With r2SCAN+SOC, we obtain for SrAg2SnSe2S2 [C2, #5] a valence spin splitting of 0.00 meV, a conduction spin splitting of 0.00 meV and a conduction spin splitting coefficient α of 0.10 eV Å.
Calculations on K3Ag3As2 [R-3m, #166] with r2SCAN+SOC yield a valence spin splitting of 0.00 meV, a valence spin splitting coefficient α of 0.00 eV Å, a conduction spin splitting of 0.00 meV and a conduction spin splitting coefficient α of 0.00 eV Å.
Calculations on KLaSiTe4 [P21] with r2SCAN+SOC yield a valence spin splitting of 31 meV, a valence spin splitting coefficient α of 0.43 eV Å, a conduction spin splitting of 7 meV and a conduction spin splitting coefficient α of 0.11 eV Å.
With r2SCAN+SOC, we obtain for C6H18N4O7S2 [P-1, #2] a valence spin splitting of 0.00 meV, a valence spin splitting coefficient α of 0.00 eV Å, a conduction spin splitting of 0.00 meV and a conduction spin splitting coefficient α of 0.00 eV Å.
With r2SCAN+SOC, we obtain for Ca3AsP2 [P-62m, #189] a valence spin splitting of 0.00 meV and a conduction spin splitting of 0.00 meV.
Calculations on RbLa2Ti2NbO10 [P4mm, #99] with r2SCAN+SOC yield a valence spin splitting of 0.00 meV and a conduction spin splitting of 0.00 meV.
Calculations on Li2Sr2Al(PO4)3 [P21/c] with r2SCAN+SOC yield a valence spin splitting of 0.00 meV, a valence spin splitting coefficient α of 0.00 eV Å, a conduction spin splitting of 0.00 meV and a conduction spin splitting coefficient α of 0.00 eV Å.
With r2SCAN+SOC, we obtain for C10H13ClN4O [Cc, #9] a valence spin splitting of 0.00 meV and a conduction spin splitting of 0.00 meV.
With r2SCAN+SOC, we obtain for YAl2N3 [Cmc21, #36] a valence spin splitting of 0.00 meV and a conduction spin splitting of 0.00 meV.
With r2SCAN+SOC, we obtain for CsGaGeO4 [P63, #173] a valence spin splitting of 10 meV and a conduction spin splitting of 0.00 meV.
With r2SCAN+SOC, we obtain for CaPt(PO4)2 [P-3, #147] a valence spin splitting of 0.00 meV, a valence spin splitting coefficient α of 0.00 eV Å, a conduction spin splitting of 0.00 meV and a conduction spin splitting coefficient α of 0.00 eV Å.
With r2SCAN+SOC, we obtain for monticellite (CaMgSiO4) [Pnma, #62] a valence spin splitting of 0.00 meV, a valence spin splitting coefficient α of 0.00 eV Å, a conduction spin splitting of 0.00 meV and a conduction spin splitting coefficient α of 0.00 eV Å.
Calculations on BaCu2S2 [P-3m1, #164] with r2SCAN+SOC yield a valence spin splitting of 0.00 meV, a valence spin splitting coefficient α of 0.00 eV Å, a conduction spin splitting of 0.00 meV and a conduction spin splitting coefficient α of 0.00 eV Å.
Calculations on Aurivillius-phase SrBi2Ta2O9 [Cmc21, #36] with r2SCAN+SOC yield a valence spin splitting of 1 meV, a conduction spin splitting of 6 meV and a conduction spin splitting coefficient α of 0.27 eV Å.
With r2SCAN+SOC, we obtain for C15H18INO [P-1, #2] a valence spin splitting of 0.00 meV, a valence spin splitting coefficient α of 0.00 eV Å, a conduction spin splitting of 0.00 meV and a conduction spin splitting coefficient α of 0.00 eV Å.
Calculations on CsNb4Br11 [Pmma] with r2SCAN+SOC yield a valence spin splitting of 0.00 meV, a valence spin splitting coefficient α of 0.00 eV Å, a conduction spin splitting of 0.00 meV and a conduction spin splitting coefficient α of 0.00 eV Å.
With r2SCAN+SOC, we obtain for C7H12ClNO3S [P-1, #2] a valence spin splitting of 0.00 meV, a valence spin splitting coefficient α of 0.00 eV Å, a conduction spin splitting of 0.00 meV and a conduction spin splitting coefficient α of 0.00 eV Å.
With r2SCAN+SOC, we obtain for Cs2CdFe(CN)6 [Fm-3m] a valence spin splitting of 0.00 meV, a valence spin splitting coefficient α of 0.00 eV Å, a conduction spin splitting of 0.00 meV and a conduction spin splitting coefficient α of 0.00 eV Å.
With r2SCAN+SOC, we obtain for K2S2 [P-62m] a valence spin splitting of 0.00 meV and a conduction spin splitting of 0.00 meV.
With r2SCAN+SOC, we obtain for Ga2TeS4 [I4/m, #87] a valence spin splitting of 0.00 meV, a valence spin splitting coefficient α of 0.00 eV Å, a conduction spin splitting of 0.00 meV and a conduction spin splitting coefficient α of 0.00 eV Å.
Calculations on K2HfTeSe2 [Cmcm] with r2SCAN+SOC yield a valence spin splitting of 0.00 meV, a valence spin splitting coefficient α of 0.00 eV Å, a conduction spin splitting of 0.00 meV and a conduction spin splitting coefficient α of 0.00 eV Å.
With r2SCAN+SOC, we obtain for C8H4F3N [P21/c] a valence spin splitting of 0.00 meV, a valence spin splitting coefficient α of 0.00 eV Å, a conduction spin splitting of 0.00 meV and a conduction spin splitting coefficient α of 0.00 eV Å.
Calculations on Li2(OH)Cl [Pnma, #62] with r2SCAN+SOC yield a valence spin splitting of 0.00 meV, a valence spin splitting coefficient α of 0.00 eV Å, a conduction spin splitting of 0.00 meV and a conduction spin splitting coefficient α of 0.00 eV Å.
Calculations on CaAgCl3 [C2/m, #12] with r2SCAN+SOC yield a valence spin splitting of 0.00 meV, a valence spin splitting coefficient α of 0.00 eV Å, a conduction spin splitting of 0.00 meV and a conduction spin splitting coefficient α of 0.00 eV Å.